DFT results

| compound | symmetry | system | method | remark | result |
|---|---|---|---|---|---|
| wurtzite AlN | P63mc | Zn on Al's site, charge -1 | GGA-PBEsol | - | distance from Zn to N (the 3 nearest N) 2.00 Å; stretching force constant between Zn and N (the 3 nearest N) 5.6 eV/Å²; distance from Zn to N (the 4th nearest N) 2.02 Å; stretching force constant between Zn and N (the 4th nearest N) 4.8 eV/Å² |
| zinc-blende boron nitride | - | Zn on the B site, net charge: +1, number of unpaired electrons: 2 | GGA-PBEsol | rough, as its spin state depends on the k-points | distance from Zn to N (the nearest N) 1.78 Å; stretching force constant between Zn and N (the nearest N) 20.8 eV/Å²; distance from Zn to N (the 2nd to 4th nearest N) 1.82 Å; stretching force constant between Zn and N (the 2nd to 4th nearest N) 15.3 eV/Å² |